Simulation summary

| Crystal | Symmetry | Case | Functional | Remark | Result |
|---|---|---|---|---|---|
| bare hexagonal La2O3(0001) | - | surface O atom (bonded to H and 3 La; donating an H bond to O; 0.4 Å above the adsorbate-free surface's top heavy atom) beside reacted HCOOH (split into CHO2 (on La) and H (on O)), coverage 0.83 per nm² | HSE06 ΔSCF on r2SCAN+rVV10 geometries | its lab check passed, but had no case like this; the substrate's O line converged slowly; other products may be lower; a little less sure, as it converged slowly | oxygen 1s core-electron binding energy shift (ΔCEBE) from the same level in the substrate 2.71 eV |
| vacuum-separated ZrO2 (011) slab containing 8 cation planes and constructed from the non-centrosymmetric orthorhombic structure (space group Pca2_1) | - | polarization along c, HF adsorbed on both sides, 3 per side per 38 Å² surface cell | one-shot HSE06 on r2SCAN+rVV10 orbitals and geometries | not checked against measurements; includes the effect of the field from its faces' net charge; the bare film is only metastable | E_ads per HF on the clean slab (negative if exothermic) -1.805 eV |
| rhombohedral indium gallium zinc oxide (ZnInGaO4) | #160 | Ce-for-Zn substitution (Ce_Zn), modeled as ordered, 1 x 10^20 defects per cm^3 of charge +2, ignoring phonon scattering by free carriers, mean over all directions | r2SCAN + T-matrix and Boltzmann transport | this method missed its lab check on dopants that give free carriers; the defect's scattering is probably a little low; the real, disordered material conducts heat much less well | LTC at 300 K with the defect modelled solely by changes in interatomic force constants 15.6 W m-1 K-1 |
| HfO2/SiO2/(001) Si heterostructure | - | Si dangling bond (backed by two Si and one O) with B in place of the Si (charge 0; 1.0 Å into the Si from the Si/SiO2 interface at the channel's upper face; nearest its centre are B at 0.0 Å, O at 1.4 Å and Si at 2.1 Å) in a stack | PBEsol on HSE06 geometries | atoms' shifts narrowly missed their lab check; one small model of the interface | initial-state Si 2p core-level shift (CLS) in binding energy due to the defect for a single atom at 3.7 Å from its centre (lower in value of 2 inequivalent sites there) -0.02 eV; initial-state Si 2p BE shift due to the defect for the atom with the higher of 2 distinct values 3.7 Å from its center 0.04 eV; defect-induced initial-state O 1s CLS of a single atom at 3.8 Å from the centre of the defect 0.00 eV; mean initial-state Si 2p core-level shift (CLS) in binding energy due to the defect for 5 atoms at 3.8 Å from its centre -0.01 eV; defect-induced initial-state Si 2p CLS of a single atom at 3.9 Å from the centre of the defect -0.02 eV |
| zinc-blende InP | F-43m | Tc on In's site, net spin 1 μB at charge +1 and 0 μB at charge 0 | hybrid DFT (HSE06) | from an extrapolated curve; such barriers missed their lab check, and real ones can be far lower | classical hole capture barrier at charge 0 from the configuration coordinate diagram 0.24 eV |
| cubic gallium arsenide (GaAs) | #216 | Ni_i at the As core of the perfect 60° dislocation, Burgers vector 1/2⟨110⟩, line along ⟨110⟩, glide plane (111), core structure: glide set, with a 5/7 ring and a single period, one defect per 16.0 Å of line | HSE06 on r2SCAN geometries | the same calculation in r2SCAN missed its lab check in Si | Eb to the dislocation (Eb > 0 attractive), EF − E_VBM = 0.17 eV 1.24 eV; Eb to the dislocation (Eb > 0 attractive), EF − E_VBM = 1.08 eV 1.17 eV |
| amorphous oxide with a metal composition of In:Ga:Zn = 2:3:1 | - | In atom (bonded to 4 O; 3.12 Å from the defect) at an O vacancy holding two H (charge +2; as one H on metal and a hydroxyl; the missing O was bonded to 1 In and 2 Ga; nearest metals Ga at 1.9 Å, In at 2.1 Å, Ga at 2.5 Å, In at 3.1 Å and Ga at 3.5 Å) | HSE06 on r2SCAN geometries | such values missed their lab check, which had only other elements; a learned potential made the glass | ¹¹⁵In quadrupole coupling C_Q (eQV_zz/h) 206 MHz |
| α-alumina | #167 | Cl-Zr pair (Cl_O–Zr_Al), charge 0, spin 1, about C1 symmetry, nucleus: O with 3 Al at 1.82 to 1.95 Å and 1 Zr at 2.31 Å, 2.31 Å from the atom with the most spin | DD-PBE0 on HSE06 geometries | the ground state is unsure | isotropic ¹⁷O hyperfine constant A_iso -8.34 MHz; anisotropic part b of the ¹⁷O hyperfine interaction (A∥ = a_iso + 2b) -1.48 MHz; N↑ − N↓ in the atom's Voronoi cell 0.040 electrons |
| near-interface interstitial H atom in the Si3N4-on-GaN(1-100) stack | - | d = 3.4 Å from interface 2 into a-Si3N4, bonding: 1 N (q = +1), 1 Si (q = -1) | hybrid DFT (HSE06) | one site in one model; the H stays a proton, with its electrons on the stack's own atoms; not converged with the cell's size; this method missed its lab check | disproportionation energy U_eff for 2 D^q → D^(q+1) + D^(q−1), q = 0 -1.84 eV |
| cation–anion co-doped tetragonal Hf0.5Zr0.5O2 (P42/nmc) with Al on 6.25% of cation sites and F on 3.12% of anion sites | - | fully relaxed, single Hf15Zr15Al2O62F2 SQS | hybrid DFT (HSE06) | the same calculation in r2SCAN+rVV10 missed its lab check; the tetragonal cell is distorted, and is tetragonal only on average | mean static k value at fixed strain 43.8; lowest principal static κ at fixed strain 18.6; intermediate principal static dielectric constant at constant strain 51.1; maximum principal static dielectric constant, strain-clamped 61.6 |
| bilayer of SnSSe (Se-Sn-S from the bottom) on ZrS2 in AbC CaB stacking | - | stacking written from the bottom layer up, anion sites capitalized, lattice mismatch fully accommodated by strain | HSE06-D3(BJ) on r2SCAN+rVV10 geometries | not checked against measurements | electrostatic potential of the top vacuum region relative to the bottom one -243.5 mV |
| CHCHC* ⟶ CHCC* + H* on the Si-terminated ZrSi2(021) surface (c < a < b) | - | - | harmonic transition-state theory on rev-vdW-DF2 | this method missed its lab check on barriers; a much lower path may exist | log10(kf/s⁻¹) at 200 °C -0.6; log10(kf/s⁻¹) at 300 °C 1.8; log10(kf/s⁻¹) at 400 °C 3.6; log₁₀(k_−1/s⁻¹), reverse step, per site with θ = 1 for each reacting adsorbate, T = 300 °C 2.3 |